formula  space group  system  method  remark  result
[Ni(C4H4O6)(H2O)5] dissolved in water  -  octahedral, triplet, ligand bound by 1 carboxyl O, protonated at alcohol O ×2; ligand, in any protonation state: L-tartrate  ωB97M-V/SMD//B3LYP-D4 with no outer waters  -  Wiberg bond order of the Ni–O(carboxyl) bond 0.19; smallest Wiberg bond order among the Ni–OH2 bonds 0.15; maximum nickel–water bond order (Wiberg) 0.17
LuAl3  No. 221  V_Lu defect  PBEsol + dilute-defect thermodynamics with r2SCAN vibrations  the same calculation in r2SCAN missed its lab check on diffusion in compounds  log10 of the equilibrium defect site fraction (per lattice site) at 400 °C, on-stoichiometry -10.6; lg c_d at thermal equilibrium, 400 °C, +0.2 at.% Al off stoichiometry, c_d per lattice site -4.0; lg c_d at thermal equilibrium, 400 °C, +0.2 at.% Lu off stoichiometry, c_d per lattice site -18.5
0.5 ML O(3-fold hollow)/Mo(110)-(2×1)  -  O atom (bonded to C, and to Mo of the surface) of intact adsorbed tricarbonyl(1,3-cyclohexadiene)ruthenium, surface concentration Γ = 0.89 nm⁻²  RPBE ΔSCF on r2SCAN+rVV10 geometries  its lab check passed, but had no case like this; at best metastable, as a reacted form is lower  oxygen 1s electron binding energy below the Fermi level after calibration against a single experimental peak 531.27 eV
NH3 adsorbed on Si(100)-(2×1), with one H on each dimer atom  -  coverage 0.85 per nm², intact  ωB97M-V//r2SCAN+rVV10  not checked against measurements  electronic adsorption energy ΔE_ads, exothermic negative -0.31 eV
amorphous ternary oxide containing gallium and zinc in a mole ratio of 1 to 2  -  Ga atom (bonded to 4 O; 3.52 Å from the defect) at interstitial H (charge -1; as H on metal; nearest metals Ga at 1.5 Å, Zn at 2.2 Å, Zn at 2.3 Å, Zn at 2.9 Å and Zn at 3.4 Å)  LAK on r2SCAN geometries  such values missed their lab check; a learned potential made the glass; usually not the lowest form at this charge  C_Q(⁷¹Ga) -14.8 MHz
bare TiN(100)  -  reaction C4H12NSi* + H2 → C4H13NSi + H* at a full inhibitor layer of bis(dimethylamino)dimethylsilane (bound by SiMe2(NMe2)2 → SiC4H12N* + C2H6N*; 1.1 per nm²), 1.78 nm² cell  r2SCAN+rVV10  its electronic state is in doubt; other bonds change too  zero-point correction to the TS energy referenced to the separated reactants 0.17 eV
InGaZnO4 (amorphous, low density, 4.75 g/cm³)  -  Zn atom (bonded to 4 O at 1.91 to 2.23 Å), quenched structure 4, no defects  r2SCAN  such values missed their lab check; a learned potential made the glass  QCC C_Q for Zn-67 38.1 MHz; η (EFG) 0.30
adsorbed CH2C(C)N on Al-terminated Al3Ta(110)  -  -  r2SCAN+rVV10//rev-vdW-DF2  the same calculation in rev-vdW-DF2 missed its lab check  formation energy w.r.t. CH4(g) + NH3(g) + H2(g) 4.43 eV
GaAs  F-43m  in tension along [110], other stresses relaxed  r2SCAN  -  d(Ga–As) of the most stretched bond at tensile strain ε = 27.5% 2.755 Å; d(Ga–As) of the most stretched bond at tensile strain ε = 30% 2.786 Å; d(Ga–As) of the most stretched bond at tensile strain ε = 32.5% 2.808 Å
TiSi2  No. 70  Si_i defect, Si-Si split interstitial on the Si site, lowest-energy configuration found, axes chosen with a shortest and c longest  PBEsol + dilute-defect thermodynamics  not checked against measurements  apparent defect formation energy at 300 °C, stoichiometric composition 2.48 eV; E_f^eff (300 °C, 0.2 at.% excess Si) 1.53 eV; E_f^eff (300 °C, 0.2 at.% excess Ti) 3.32 eV
LiIrAl2  Fm-3m  r2SCAN structure  r2SCAN + Boltzmann transport with a constant mean free path  this method missed its lab check  ordinary low-field Hall coefficient R_H at 295 K (negative for electrons) 0.447 ×10⁻¹⁰ m³/C
reaction AlH2(EtCp)* → AlH2* + (EtCp)* on Al/Ni-terminated NiAl(110)  -  -  harmonic transition-state theory on rev-vdW-DF2  this method missed its lab check on barriers; the saddle has no imaginary mode on a rigid slab; the barrier may be far too high, as the path may not begin at the reactant's lowest pose; DFT didn't follow the whole path; the saddle is mainly another motion than the bond's breaking  decadic logarithm of the forward rate coefficient in s⁻¹ at 200 °C 5.2; decadic logarithm of the forward rate coefficient in s⁻¹ at 300 °C 6.3; decadic logarithm of the forward rate coefficient in s⁻¹ at 400 °C 7.1; log10 of the reverse rate constant in s⁻¹ at 300 °C, per site at unit coverages 9.9; common logarithm of the reaction probability per molecule striking the surface from the gas at 300 °C 0.0
wurtzite AlN with Be on 16.7% of the cation sites and Hf on 16.7% of the cation sites  -  stress-free, one quasi-random Al32Be8Hf8N48 cell  PBEsol  not checked against measurements  a-axis length 3.172 Å; c lattice parameter 4.890 Å
gas-phase reaction Hf(CH3O)(MeCp)2(CH3) + SiH3OH → Hf(OSiH3)(CH3O)(MeCp)2 + CH4  -  second reactant: a molecular model of a lone silanol, in its smallest model; surface modeled: silica  PBE0-D3(BJ)//ωB97X-D3(BJ)  not checked against measurements  enthalpy of activation at 298 K (singlet pathway, from separated reactants) 21.5 kJ/mol
Na–Pd pair (neutral atoms, isolated)  -  lowest state found, φ defined by V(r) = (Z_1Z_2e²/4πε_0r)φ(r)  scalar-relativistic r2SCAN  not checked against measurements  Coulomb screening factor for atoms 1.1 Å apart 0.00807; Coulomb screening factor for atoms 1.2 Å apart 0.00552; Coulomb screening factor for atoms 1.3 Å apart 0.00373; Coulomb screening factor for atoms 1.4 Å apart 0.00249; Coulomb screening factor for atoms 1.5 Å apart 0.00164; Coulomb screening factor for atoms 1.6 Å apart 0.00106
antiparallel 2L PtS2 at the AbC AcB → AbC BaC sliding midpoint  -  with +2% biaxial strain applied, stacking notation starts at the bottom, capitals mark anions  LDA  not checked against measurements  energy referenced to the AbC AcB stacking order 31.48 meV per unit cell; vdW gap d_vdW (atomic plane to atomic plane) 2.727 Å